1. CH3CNH(ads) → CH2CNH(ads) + H(ads) on the Pt(111) surface: r²SCAN+rVV10//rev-vdW-DF2 (remark: not checked against measurements) surface reaction energy ΔE, each adsorbate in its own cell 0.36 eV